Calculated properties

At the B2GP-PLYP-D3(BJ)//ωB97X-D3(BJ) level, the gas-phase dipolar dissociation e⁻ + WOF4(AsH3) → WOF4⁻ + AsH3⁺ + e⁻ (remark: not checked against measurements) shows a thermochemical threshold energy at 0 K of 7.85 eV.
At the r2SCAN+rVV10//rev-vdW-DF2 level, the reaction Ir(CH2CHCH2)2* + O* → Ir(CH2CHCH2)(CH2CCH2)* + OH* on the Ir(111) surface (remark: the same calculation in rev-vdW-DF2 missed its lab check; the barrier may be far too high, as the path may not begin at the reactant's lowest pose) shows an activation barrier from the separately adsorbed reactants of 1.57 eV.
According to DFT (PBEsol), the band of the Hf-O stretch of OH bonded to Hf (mixed with the motion of the slab's own bonds; the highest in wavenumber of 3 such; one mode per cell) at the reacting site before the step Hf-O-H* + ZrCl4 → Hf-O-ZrCl3* + HCl (earlier: HfCl4 binds at O-H and loses Cl as HCl, then H2O replaces the grafted group's Cl with OH, releasing HCl (three times)) on α-cristobalite SiO2(101) with 4.9 single silanols per nm² (1.6 nm² cell) (remark: such values missed their lab check in r2SCAN+rVV10; less sure, as it couples to atoms that were held) has a harmonic wavenumber of 699 cm-1.
According to DFT (r2SCAN), S substitution for Si at the (114)[1-10] symmetric tilt GB in C11b-type MoSi2 (one solute atom per 0.81 nm²) (remark: not checked against measurements; the host has moments that may be an artifact; the fracture surfaces are metastable) has a Rice-Wang change in the work of separation per solute atom (negative if embrittling) (solute left where the cleavage finds it) of -1.49 eV, a change in the work of separation per area (solute left where the cleavage finds it) of -0.29 J/m² and a free-surface segregation energy from a substitutional site in bulk MoSi2 (negative if bound) (solute left where the cleavage finds it) of -2.83 eV.
At the scalar-relativistic PBE0 level, an isolated neutral Ne–In atom pair (lowest electronic state found, relative to the separate atoms) (remark: not checked against measurements) shows an interaction energy (0.2 Å apart) of 8993.8 eV, an interaction energy (0.25 Å apart) of 5531.7 eV, an interaction energy (0.3 Å apart) of 3634.4 eV, an interaction energy (0.35 Å apart) of 2529.0 eV, an interaction energy (0.4 Å apart) of 1821.7 eV and an interaction energy (0.45 Å apart) of 1324.0 eV.
At the r2SCAN+rVV10 level, a Si dangling bond (backed by three Si) near the interface of Al2O3 on Si(001) (0.9 Å into the Si from interface 1, the upper (001) face of Si against Al2O3, total charge 0, reaction: Si-H + H′2 → Si-H′ + HH′) (remark: one path at one site in one model; more than one step, with one saddle converged; the same calculation in HSE06 missed its lab check) shows an energy of the transition state relative to the neutral passivated site alone and H2 in the gas of 1.81 eV.
At the transition-state theory on HSE06-D3(BJ)//r2SCAN+rVV10 level, the reaction BuNH2 → C4H10N* + H* (by N-H scission, opening one of the surface's Si-N bonds; BuNH2 = butylamine) on amorphous Si3N4 with 4.3 NH2 and 4.3 NH per 100 Å² of surface (1.16 nm² cell, gas at 10 Pa) (remark: r2SCAN+rVV10 missed its lab check on sticking probabilities; its edge-sharing tetrahedra may be unusually reactive; one patch of a glass that a learned potential made; the slab has a lower form; with estimated vibrations) shows a log10 of the rate constant of the reaction from the adsorbed state in s⁻¹ (250 °C) of -2.1.
According to transition-state theory on r2SCAN+rVV10, MoCl5 adsorbed on a full inhibitor layer of 1,2,4-triazole (bound by triazole → C2H2N3* + ½ H2; 5.6 per nm²), less one molecule per cell, on bare TiN(100) (1.78 nm² cell) (remark: not checked against measurements; with estimated vibrations) has a Arrhenius activation energy of molecular desorption (400 °C) of 1.43 eV, a log10 of the prefactor of molecular desorption in s⁻¹ (400 °C) of 19.3, a log10 of the rate constant of molecular desorption in s⁻¹ (250 °C) of 5.5, a log10 of the rate constant of molecular desorption in s⁻¹ (400 °C) of 8.6 and a log10 of the rate constant of molecular desorption in s⁻¹ (550 °C) of 10.5.
At the LAK with a full core hole on r2SCAN geometries level, an O atom (of a hydroxyl; neighbours Ga at 1.96 Å (which has 4 O), In at 2.27 Å (6 O), In at 2.30 Å (6 O); H at 1.001 Å; 1.0 Å from the defect) at interstitial H (charge +1; as a hydroxyl; nearest metals Zn at 2.4 Å, In at 2.6 Å, Ga at 2.6 Å, In at 2.8 Å and In at 3.1 Å) in amorphous In-Ga-Zn oxide (In:Ga:Zn = 5:1:3) (1 eV broadening, energy scale calibrated to ZnO's measured peak) (remark: not checked against measurements; a learned potential made the glass) shows a peak cross-section of the O K-edge absorption (1st of 2 peaks) of 1.08 Mb and a peak cross-section of the O K-edge absorption (2nd of 2 peaks) of 1.34 Mb.
According to RPBE-D3//r2SCAN+rVV10, ClF3 on a Si(100)-(2×1) slab whose dimer atoms each carry one F (coverage 0.85 per nm², intact) (remark: not checked against measurements; at best metastable, as a reacted form is lower in r2SCAN+rVV10) has an adsorption energy (negative if bound) of -0.29 eV.
At the r2SCAN-D4//ωB97X-D3(BJ) level, the gas-phase dissociation Mo(cod)(CO) → Mo(CO) + cod (cod: 1,5-cyclooctadiene) (remark: not checked against measurements) shows a bond dissociation energy at 0 K of 2.82 eV.
At the PBE0-D3(BJ)//ωB97X-D3(BJ) level, the gas-phase dissociative ionization e⁻ + InBr3(NHMe2) → InBr2(NHMe2) + Br⁺ + 2 e⁻ (remark: not checked against measurements) shows a thermochemical threshold energy at 0 K of 15.23 eV.
At the r2SCAN+rVV10 level, a slab model of the monoclinic HfO2 (-101) surface (P21/c, free-standing, 8 cation layers) (with 1 × (O replaced by NH) on each face per 35 Å² cell) (remark: not checked against measurements; sensitive to the arrangement of H; the k-mesh can miss a band edge) shows an electron affinity (from the bulk band edge, mean of both faces) of 1.85 eV.
According to RPBE on r2SCAN+rVV10 geometries, a short-circuited Ru(0001)/Hf0.5Zr0.5O2(111)/Ru(0001) capacitor with a polar Pca2_1 film (6 cation planes thick, ordered alloy, hcp Ru strained to fit the film, abrupt single-domain model, polarization counted from cubic fluorite, with 1/4 O removed for each outermost cation at its top interface) (remark: not checked against measurements) has a difference between the polarities in the two interfaces' mean electron barrier (polarized up minus down) of -0.01 eV and an energy difference between the polarities (polarized up minus down) of 0.06 J/m².
According to r2SCAN+rVV10, polar orthorhombic (Pca21) ZrO2 ((001) film at -2% biaxial strain, single domain, axis 1 the long one and 3 along the polarization as counted from fluorite) (remark: not checked against measurements) has a piezoelectric constant e33 of -0.98 C/m², a piezoelectric constant e31 of -0.90 C/m², a piezoelectric constant e32 of -2.00 C/m², a piezoelectric constant e15 of -0.07 C/m² and a piezoelectric constant e24 of 0.84 C/m².
According to DFT (PBEsol), a single Au adatom on Ag(111) (unreacted with the surface) (remark: the same calculation in r2SCAN+rVV10 missed its lab check) has a binding energy against the free atom (positive if bound) of 2.98 eV.
At the r2SCAN+rVV10//rev-vdW-DF2 level, atomic Rh adsorbed on Rh(211) precovered with 7.5 O per nm² (1.07 nm² cell) (remark: the same calculation in rev-vdW-DF2 missed its lab check on clean surfaces; the slab's lower magnetic state isn't used) shows a formation energy (against Rh(s)) of 0.66 eV and a change in adsorption energy from the clean surface (positive if weaker) of 0.26 eV.
At the r2SCAN+rVV10 level, α-PbO2-type TiO2 with 1 Zn for Ti and 1 O vacancy in 8 formula units (lowest arrangement found, stress-free) (remark: this method missed its lab check; these methods wrongly put other TiO2 phases below rutile; the α-PbO2-type cell's phonons weren't tested) shows an energy relative to the rutile phase of 4.8 meV per formula unit.
At the r2SCAN+rVV10 level, NO on 1 ML H-capped 4H-SiC(0001) (one H atop each top Si) (coverage 1.02 per nm², intact) (remark: at best metastable, as a reacted form is lower in r2SCAN+rVV10) shows a shortest nonbonded distance from adsorbate N to surface H of 2.66 Å and a largest change in N-O bond length on adsorption of 0.001 Å.
At the HSE06 + transition-state theory with r2SCAN prefactors level, interstitial H in amorphous In-Ga-Zn oxide (In:Ga:Zn = 5:1:6) (162-atom sample no. 1) (remark: a learned potential made the glass; the activation energy is too high, to judge by measurements) shows a log10 of the defect's diffusivity in cm²/s (charge +1, at 100 °C) of -16.0, a log10 of the defect's diffusivity in cm²/s (charge +1, at 200 °C) of -12.9, a log10 of the defect's diffusivity in cm²/s (charge +1, at 300 °C) of -10.9 and a log10 of the defect's diffusivity in cm²/s (charge +1, at 400 °C) of -9.4.
According to r2SCAN+rVV10, an isolated ZnO(10-10) slab of 6 cation planes built from the P6_3mc wurtzite phase (2×1 cell, with 1 × (3 O replaced by 2 N) on each face per 34 Å² cell) (remark: not checked against measurements) has an effective coordination number in cation layer 1 (counted from the surface, mean of both faces) of 2.7, an effective coordination number in cation layer 2 (counted from the surface, mean of both faces) of 4.0 and an effective coordination number in cation layer 3 (counted from the surface, mean of both faces) of 4.0.
According to DFT (r2SCAN), glide on (111) with slip vector 1/2[1-10] in aluminum nitride in F-43m (in the shuffle set) (remark: not checked against measurements) has a unstable stacking fault energy (relaxed only along the normal) of 2695 mJ/m², a fraction of the slip at the energy's maximum (relaxed only along the normal) of 0.5 and a greatest restoring stress (relaxed only along the normal) of 28.11 GPa.
According to r2SCAN+rVV10, an Al atom (bonded to 2 C and Cl, and to 2 Ru and Al of the surface) of intact adsorbed AlMe2Cl on clean RuAl(110) surface (coverage 1.00 per nm²) (remark: at best metastable, as a reacted form is lower) has a shortest bond length Al-C of 1.96 Å, a longest bond length Al-C of 2.10 Å, a bond length Al-Cl of 2.24 Å, a shortest bond length Al-Ru (to the surface) of 2.51 Å, a longest bond length Al-Ru (to the surface) of 2.69 Å and a bond length Al-Al (to the surface) of 2.70 Å.
At the PBE0-D3(BJ)//ωB97X-D3(BJ) level, the gas-phase dissociation HfCp2Cl → HfCpCl + Cp (remark: not checked against measurements; a ground state's spin is unsure) shows a bond dissociation energy at 0 K of 4.54 eV.
According to ωB97M-V/SMD//B3LYP-D4, the aqueous cleavage of the Si-N bond of SiH-NH at a corner of the cage Si4(NH)6, whose other corners bear H (a cluster model of silicon nitride) by acid hydrolysis with H3O⁺ (3 further explicit waters, etchant at 1 mol/L, associative path) (remark: this method missed its lab check; rough, as its top isn't a saddle; ωB97M-V's Si-N barriers are far below those from measured etch rates) has a Gibbs energy barrier at 25 °C (largest rise from the reactants or any minimum reached first) of 5.5 kJ/mol and a log10 of the Eyring rate per bond in s⁻¹ (25 °C, 1 mol/L of etchant) of 11.8.
According to optB88-vdW//rev-vdW-DF2, atomic H adsorbed on Mo(110) precovered with 1.7 (CH3)3CN per nm² (1.75 nm² cell) (remark: the same calculation in rev-vdW-DF2 missed its lab check on clean surfaces; the clean surface's cell may differ in width) has a change in adsorption energy from the clean surface (positive if weaker) of -0.06 eV.
At the r2SCAN+rVV10 level, a short-circuited Mo(110)/Hf0.5Zr0.5O2(001)/Mo(110) capacitor with a polar Pca2_1 film (8 cation planes thick, ordered alloy, bcc Mo strained to fit the film, abrupt single-domain model, polarization counted from cubic fluorite, with 1/2 O removed for each outermost cation at its top interface, polarized toward the top interface, planes counted from the interface that the polarization points away from) (remark: not checked against measurements) shows an out-of-plane polar cation-anion offset in cation plane 2 of 0.25 Å, an out-of-plane polar cation-anion offset in cation plane 3 of 0.27 Å, an out-of-plane polar cation-anion offset in cation plane 4 of 0.27 Å, an out-of-plane polar cation-anion offset in cation plane 5 of 0.27 Å, an out-of-plane polar cation-anion offset in cation plane 6 of 0.27 Å and an out-of-plane polar cation-anion offset in cation plane 7 of 0.27 Å.
At the transition-state theory on r2SCAN-D4//PBE0-D3(BJ) level, the gas-phase reaction ZnEtCl → ZnHCl + C2H4 (remark: not checked against measurements) shows a log10 of the high-pressure rate constant in s⁻¹ (200 °C) of -10.0, a log10 of the high-pressure rate constant in s⁻¹ (300 °C) of -5.9 and a log10 of the high-pressure rate constant in s⁻¹ (400 °C) of -3.1.
According to RPBE on r2SCAN geometries, a disordered bcc Mo0.5Nb0.5 alloy slipped on (110) by half the Burgers vector 1/2[1-11] (without segregation) (remark: not checked against measurements) has a generalized stacking fault energy of 1175 mJ/m².
According to rev-vdW-DF2, adsorbed SiH2F2 on Si–Ti-terminated C54-TiSi2(131) (lattice constants ordered a < b < c) (remark: some starts fell apart, so it may be short-lived) has a zero-point energy change on adsorption of -0.01 eV, a net Bader charge on the adsorbate of -0.69 e, a work function change on adsorption (one adsorbate per 1.11 nm²) of 0.68 eV and a highest harmonic wavenumber of the adsorbate of 1498 cm-1.
According to r2SCAN-D4//ωB97X-D3(BJ), the exit-channel complex of the gas-phase AlH(CH3)2 + BCl3 → AlH(CH3)Cl + BCl2CH3 ligand exchange (singlet) (remark: not checked against measurements) has an enthalpy at 298 K relative to the separated reactants of -218.3 kJ/mol.
According to PBEsol (partly with r2SCAN force constants) + T-matrix and Boltzmann transport, F on As's site in cubic BAs in F-43m (charge -1, 1 unpaired electron, F relaxed off the site, no free-carrier scattering, 1e20 defects/cm³) (remark: the same calculation in r2SCAN missed its lab check on dopants that give free carriers; leaves out scattering by the defect's spin or reorientation) has a mean phonon-defect scattering rate (1.5 THz) of 1.9 ns⁻¹, a mean phonon-defect scattering rate (2 THz) of 7.8 ns⁻¹, a mean phonon-defect scattering rate (3 THz) of 120 ns⁻¹, a mean phonon-defect scattering rate (4 THz) of 110 ns⁻¹, a mean phonon-defect scattering rate (6 THz) of 92 ns⁻¹ and a mean phonon-defect scattering rate (8 THz) of 76 ns⁻¹.